DFT results

r²SCAN+rVV10 run on Sb adatom on free-standing 1H-MoSe2 monolayer with a MoSe_6 vacancy, one Mo removed with all six nearest Se, in its adsorbed configuration (remark: this method missed its lab check) finished: atom-to-midplane distance of the sheet = 0.00 angstrom
binary-encounter-Bethe (BEB) theory on Hartree-Fock orbitals with an ωB97M-V threshold run on gaseous Fe(CO)3, name: tricarbonyliron (remark: not checked against measurements; Hartree-Fock's electronic state may differ from DFT's) finished: ionization rate constant Kiz for Maxwellian electrons at Te = 2 eV = 4.8e-16 m³/s, ionization rate constant Kiz for Maxwellian electrons at Te = 3 eV = 2.5e-15 m³/s, ionization rate constant Kiz for Maxwellian electrons at Te = 5 eV = 1.2e-14 m³/s, ionization rate constant Kiz for Maxwellian electrons at Te = 10 eV = 6e-14 m³/s
B2GP-PLYP-D3(BJ)//ωB97X-D3(BJ) run on reaction CF3CHFCF3(g) → CF3CHCF3(g) + F(g), parent molecule: 1,1,1,2,3,3,3-heptafluoropropane (remark: not checked against measurements) finished: bond cleavage energy at 0 K = 4.54 eV
optB88-vdW//rev-vdW-DF2 run on cleavage of bromine from surface-bound MoOBr4, with MoOBr3 and Br both staying adsorbed, on tetragonal MoSi2(112) terminated by silicon (remark: this method puts whole depositions too far uphill; the surface itself rearranges) finished: ΔE of reaction with adsorbates at infinite separation = -1.32 eV
optB88-vdW//rev-vdW-DF2 run on the reaction AlH(iPr-amd)* → Al(iPr-amd)* + H* on Al/Ni-terminated NiAl(110), iPr-amd: N,N'-diisopropylacetamidinate (remark: this method puts whole depositions too far uphill) finished: ΔE of reaction with adsorbates at infinite separation = -0.05 eV
r²SCAN molecular dynamics run on Si(111), with one Cl on each top Si atom, recoil ejection of Cl from the surface, kick along the outward normal to the Cl atom, which has 1 Cl-Si bond to the surface and is outermost, 1.15 nm² cell at 0 K, one trajectory after a recoil of 4.977 eV finished: normal kinetic energy of the Cl atom at 10.26 fs = 3.93 eV, normal kinetic energy of the Cl atom at 23.04 fs = 2.52 eV, normal kinetic energy of the Cl atom at 39.39 fs = 1.43 eV, normal kinetic energy of the Cl atom at 57.44 fs = 0.83 eV, normal kinetic energy of the Cl atom at 85.27 fs = 0.53 eV
CCSD(T)//ωB97X-D3(BJ) run on electron-induced dipolar dissociation (DD) of an isolated In(OSiH3) molecule into In⁺ and [SiH3O]⁻ (remark: not checked against measurements) finished: thermochemical threshold at 0 K = 7.00 eV
transition-state theory on r²SCAN+rVV10 run on Ru (0001), bare, dicarbonyl(cyclopentadienyl)cobalt adsorbed on a full inhibitor layer of butanethiol (bound by BuSH → C4H9S* + ½ H2; 5.7 per nm²), lateral cell area 1.57 nm², under 10 Pa of gas (remark: not checked against measurements; with estimated vibrations) finished: log10 θeq of the intact molecule at 250 °C, neglecting reactions = -10.2
ωB97M-V//ωB97X-D3(BJ) run on gas-phase dissociation n-C3F7OCF=CF2⁺ → CF3CFCF2OCFCF2⁺ (rearranged) + F, parent molecule: perfluoro(propyl vinyl ether) (remark: not checked against measurements; a ground state's spin is unsure) finished: D(0 K) = 4.62 eV
CCSD(T)//ωB97X-D3(BJ) run on gaseous Al(O)H, name: hydridooxoaluminium (remark: not checked against measurements) finished: vertical ionization energy = 10.09 eV, adiabatic ionisation energy = 9.84 eV, electron affinity E(optimized neutral) − E(optimized anion) = 0.99 eV, vertical detachment energy of the anion = 1.56 eV
r²SCAN run on As at a Si site of the [001] Σ5 (310) symmetric tilt grain boundary in C1 (CaF2-type) NiSi2, ground-state solute position, one solute per 0.92 nm² of boundary finished: shortest As-Ni distance from the solute = 2.27 angstrom, shortest As-Si distance from the solute = 2.41 angstrom, Q_Bader(As solute) = -0.75 e, Voronoi volume VV of solute As = 17.1 Å³
DD-PBE0 run on interstitial H in amorphous Ga-Zn oxide (Ga:Zn = 2:1), 168-atom sample no. 6 (remark: a learned potential made the glass; not checked against measurements) finished: thermodynamic transition level (+1/-1) below EC (most favorable site per charge state, only hydride configurations at q = -1) = 0.23 eV, depth of the thermodynamic transition level ε(+1/-1) below the CBM, using the most stable site for each charge = 0.36 eV
r²SCAN-D4//ωB97X-D3(BJ) run on gas-phase electron-impact dissociative ionization TiOCl + e⁻ → O⁺ + TiCl + 2e⁻ (remark: not checked against measurements) finished: thermochemical threshold at 0 K = 20.75 eV
HSE06 on r²SCAN geometries run on C in Fd-3m, recoiling C atom, bonded to 4 C, 184-atom cell at 0 K, kicked about 3° off [100], 52° from pointing at a bonded neighbour, on a line that passes 0.2 Å from the C atom 3.5 Å ahead, one trajectory after a recoil of 32.6 eV (remark: not checked against measurements; run without spin, though a magnetic state lies lower) finished: excess energy of the relaxed damaged cell over the undamaged cell = 19.45 eV
r²SCAN+rVV10 run on coherent epitaxial Ni film on V(110) (remark: this method missed its lab check on wetting; the program warned about an electronic state; the slab's magnetism may be an artefact) finished: differential formation energy per atom of monolayer 1, unstrained bulk metal reference (wetting if negative) = -0.38 eV, surface energy change Δγ at 1 ML, with the film metal referenced to its bulk = -0.98 J m⁻², mean adatom binding energy in the first ML, gas-phase atom reference (positive = bound) = 5.23 eV
HSE06 (relaxed in HSE06) run on hydrogen interstitial (H_i) in amorphous In-Zn oxide with In:Zn = 1:5 (remark: a learned potential made the glass; not checked against measurements; in r2SCAN it would probably ionise first at some sites; a larger cell would probably lower r2SCAN's barrier at some sites) finished: SD over sites of the lowest one-hop barrier, H moving among the metal atoms, q = -1 = 0.39 eV
transition-state theory on optB88-vdW//r²SCAN+rVV10 run on amorphous TiO2 with 4.1 OH per nm², reaction O-H* + MoF6 → O-MoF5* + HF (with that O pulled off the surface in the product's settled form), 1.46 nm² cell, gas at 10 Pa (remark: not checked against measurements; one patch of a glass that a learned potential made; with estimated vibrations) finished: Arrhenius activation energy for desorption of the gaseous product at 250 °C = 0.30 eV, 250 °C desorption rate constant of the gaseous product, as log10(k/s⁻¹) = 12.7
transition-state theory on rev-vdW-DF2//r²SCAN+rVV10 (no better than guessing on published processes) run on Cu2O(100) (native Cu oxide model, 5.6 bridging OH/nm²) vs. a-SiO2 (4.1 OH/nm²), initial uptake of MoO2Br2 with no inhibitor, partial pressure of the precursor: 10 Pa (remark: this method missed its lab check on sticking probabilities; first steps on ideal surfaces, not a film's selectivity; one patch of a glass that a learned potential made; the limits are for a further step that takes 1 s or no time; the slab has a lower form; this approach missed its lab check on selectivity) finished: lower bound on log10 of the oxidized Cu:SiO2 uptake-rate ratio at 250 °C = 1.4, lower bound on log10 of the oxidized Cu:SiO2 uptake-rate ratio at 400 °C = 1.2, lower bound on log10 of the oxidized Cu:SiO2 uptake-rate ratio at 550 °C = 1.1, upper bound on log10(rox-Cu/r_SiO2) at 250 °C = 6.1, upper bound on log10(rox-Cu/r_SiO2) at 400 °C = 4.9, upper bound on log10(rox-Cu/r_SiO2) at 550 °C = 4.1
r²SCAN-D4//PBE0-D3(BJ) run on gas-phase reaction AsF3 + H2O → AsF2(OH) + HF (remark: not checked against measurements) finished: reaction enthalpy ΔHr at T = 298 K = 20.3 kJ mol⁻¹
r²SCAN + defect scattering theory run on cubic RuAl in Pm-3m, cubic, Si on the Ru site (Si_Ru) (remark: not checked against measurements) finished: Δρ0/c in the dilute limit = 7.83 μΩ cm per at.%
B2GP-PLYP-D3(BJ)//ωB97X-D3(BJ) run on the gas-phase ion-pair formation e⁻ + SiCl3(OiPr) → SiCl3⁻ + OiPr⁺ (rearranged) + e⁻ (remark: not checked against measurements) finished: thermochemical threshold at 0 K = 7.88 eV
HSE run on rock-salt MgO, S on the O site (S_O), net spin moment: 1 μB for charge +1, 0 μB for charge 0 (remark: such energies were too low in their lab check) finished: vertical emission energy for radiative electron capture at charge state +1 = 4.94 eV, vertical optical ionization energy, hole to the valence band, initial charge state +1 = 1.60 eV
binary-encounter-Bethe (BEB) theory on Hartree-Fock orbitals with an ωB97M-V threshold run on gaseous LaH(OMe)2, name: hydridodimethoxolanthanum (remark: not checked against measurements; Hartree-Fock's electronic state may differ from DFT's) finished: total electron-impact ionization cross section Q_ion(70 eV) = 14.7 Å², total electron-impact ionization cross section Q_ion(100 eV) = 14.4 Å², total electron-impact ionization cross section Q_ion(200 eV) = 11.6 Å², total electron-impact ionization cross section Q_ion(500 eV) = 6.89 Å², total electron-impact ionization cross section Q_ion(1000 eV) = 4.19 Å²
r²SCAN run on InGaZnO4 in the amorphous state, O atom (bonded to 1 In and 2 Ga; 2.30 Å from the defect) at interstitial H (charge -1; as a hydroxyl; nearest metals Ga at 2.4 Å, Ga at 2.5 Å, Zn at 2.8 Å, Ga at 2.9 Å and Ga at 3.1 Å) (remark: such values missed their lab check; a learned potential made the glass; metals trap two of the electrons, and in HSE06 such forms are almost never as stable as charge +1) finished: C_Q (e²qQ/h) of ¹⁷O = 4.43 MHz, quadrupolar asymmetry = 0.19